r²SCAN with HSE06 band edges gives LaCu2 on 3C-SiC(001) (remark: this method failed its lab check) an electron barrier of 0.83 eV and a hole barrier of 1.39 eV.

r²SCAN+rVV10 with HSE06 band edges gives a cubic ScPd3 (100) contact to orthorhombic InGaN2 (100) [wurtzite (11-20)] (remark: this method failed a lab check: a barrier's change between two metals on one substrate) an electron barrier of 0.38 eV and a hole barrier of 1.21 eV.

r²SCAN+rVV10 with HSE06 band edges predicts that a film of hexagonal AlN (10-10) on trigonal SrZn2P2 (10-11) has a valence offset (film less substrate) of -2.38 eV and a conduction offset (film less substrate) of 1.82 eV.

r2SCAN gives crystalline TaTiN2 on amorphous HfSiO4 with 4.5 O/nm² between them (remark: a learned potential made the glass) a work function of the parted electrode of 5.558 eV.

r²SCAN+rVV10 predicts that cubic Hg3S2Cl2 (100) on tetragonal CdZnTe2 (001) [zincblende (100)] has a work of separation of 0.80 J/m², a shortest distance across of 2.37 Å and an interface dipole of 0.36 eV.

dielectric-dependent PBE0 gives a-Mg0.8Ti0.2O0.87N0.22 on GaSb (remark: a learned potential made the glass; this method failed its lab check) a calculated insulator gap of 4.821 eV.

r²SCAN+rVV10 gives monoclinic TaSb2 (001) on L10 MnPt (110) a work of separation of 3.28 J/m², a shortest distance across of 2.45 Å and a contact potential of -0.83 eV.

r2SCAN predicts that H-terminated diamond (100) with a ZrIr2 overlayer has an interface energy of 2.36 J/m².

a dielectric-dependent hybrid with spin–orbit coupling predicts that β-Al0.75In0.5Ga0.75O3/β-In0.25Ga1.75O3 on β-In0.25Ga1.75O3(−201) (remark: this method failed a lab check: barrier for holes) has a hole barrier from the first layer into the second of 0.114 eV.

r²SCAN+rVV10 predicts that anti-Ruddlesden-Popper Ca4P2O (001) on orthorhombic Ca2Sn (100) has a work of separation of 1.07 J/m², a shortest distance across of 2.72 Å and an interface dipole of 0.10 eV.

r2SCAN gives Sn substituting for Ga at the Au(001)/GaAs(001) interface (at a coverage of 0.78 × 10¹⁴ atoms cm⁻²) (remark: an idealized interface; this method failed its lab check on Si and Ge) a shift of the electron barrier (doped less clean) of -0.05 eV.

r2SCAN predicts that RuB2 on CdS(0001) has an interface energy of 1.50 J/m².